Q: What does r2SCAN+rVV10 with HSE06 band edges give for W on the Ge site in Ge4 S3 Se1 (space group P-1) (an ordered alloy, on the 2i site with 3 S neighbours at a mean 2.44 Å, in the growth that favours it most, with chemical potentials relative to the elements of -1.54 eV for W and 0 eV for Ge) (remark: not checked against measurements)?
A: The formation energy with Fermi level at valence band top (charge +4) is 3.48 eV, the formation energy with Fermi level at valence band top (charge +3) is 3.27 eV, the formation energy with Fermi level at valence band top (charge +1) is 2.69 eV, the formation energy with Fermi level at valence band top (charge 0) is 3.35 eV, the formation energy with Fermi level at valence band top (charge -1) is 4.28 eV and the formation energy with Fermi level at valence band top (charge -2) is 5.46 eV.

Task: estimate the HSE06 result for an O vacancy with added 2 H near the interface of HfO2/SiO2 on Si(001) (0.1 Å into the amorphous SiO2 from interface 1, the upper (001) face of Si against SiO2) (remark: one site in one model; one charge is only metastable; the passivant doesn't stay bonded at the defect; this method missed its lab check).
Answer: transition level above valence band of Si (+2/0) -1.02 eV and transition level above valence band of Si (+1/0) -2.13 eV